Within r2SCAN+rVV10, ThNb2Si2C (space group P4/mmm) is found to have a maximum niobium-93 nuclear quadrupole resonance (NQR) line frequency of 21.95 MHz.
Within r2SCAN+rVV10, tetragonal AlMo2Nb (space group No. 131) is found to have a maximum niobium-93 nuclear quadrupole resonance (NQR) line frequency of 23.12 MHz.
InNb2C MAX phase (space group No. 194) was studied in r2SCAN+rVV10, where its maximum niobium-93 nuclear quadrupole resonance (NQR) line frequency equals 5.19 MHz.